Calculated properties

DFT (PBEsol) run on platinum (I4/mmm) finished: DOS within ~0.2 eV of EF = 1.097 states/eV per atom, mean Fermi speed = 6.698 10⁵ m/s
PET-MAD-S 1.6 (machine-learned potential) run on (001)-oriented K2NiF4-type AgCs2F4 surface (I4/mmm), 14.4 Å film finished: E_surf = 0.14 J/m^2
MACE-MPA-0 (machine-learned potential) run on Nb5S2 (P-1), neutral S interstitial, 28-atom cell, S-rich finished: formation energy = -0.33 eV
r2SCAN+SOC run on (001)-oriented CeRu4Sn6 surface (I-42m), 14.6 Å film (remark: doubtful: it includes the strain energy of another functional's geometry) finished: E_surf = 1.51 J/m^2
DFT (r2SCAN) run on Al6Cu2RuW (Amm2) finished: lattice constant a = 4.313 Å, lattice constant b = 4.274 Å, cell length c = 15.18 Å, density = 6.814 g cm⁻³, average nearest-neighbor distance ⟨dNN⟩ = 2.548 Å, minimum interatomic distance = 2.466 Å
r2SCAN+D4+SOC run on (100)-oriented BaBiLa surface (I4/mmm), 7.4 Å film finished: work function Φ = 2.54 eV
DFT (PBEsol) run on Fe2RhAu (I4/mmm) finished: volume = 13.5 Å³/atom
DFT (r2SCAN) run on YAgOSe (R-3m), (11-20) surface, 3.9 Å film finished: ionization energy = 5.41 eV
hybrid DFT (HSE06) run on SnSi5CGe5 (Pmm2), neutral Sn vacancy, 48-atom cell, from the pure elements (remark: doubtful: it includes the strain energy of another functional's geometry) finished: formation energy = 0.22 eV
hybrid DFT (HSE06) run on CdPSbSn (P1), gallium atom occupying a tin lattice site, 1 in 10 finished: theoretical energy separation between the highest filled and lowest empty states = 0.000 eV
hybrid DFT (HSE06) run on YBiV2O8 (I-4m2), (100) surface, 3.6 Å film finished: ionization energy = 7.86 eV
DFT (PBEsol) run on HfCoGe (Pnma), (100) surface, 6.4 Å film finished: work function Φ = 4.64 eV
HSE12s run on Ba4Ge9Sn3 (Cm) finished: DOS within ~0.4 eV of EF = 0.368 states/eV per atom
DFT (LDA) run on (110)-oriented N5ScZr4 surface (I4/m), 20.3 Å film (remark: doubtful: it includes the strain energy of another functional's geometry) finished: E_surf = 2.59 J/m^2
DFT (r2SCAN) run on B2Ba3Pt7 (C2/m), carbon atom occupying a boron lattice site, 1 in 6 finished: substitution energy = 1.79 eV
vdW-DF-C09 run on GeRhTe3, neutral rhodium-on-tellurium antisite in a sheet, 30-atom cell (remark: doubtful: a missing or small moment may come from starting with too little spin, or none) finished: work function Φ = 4.95 eV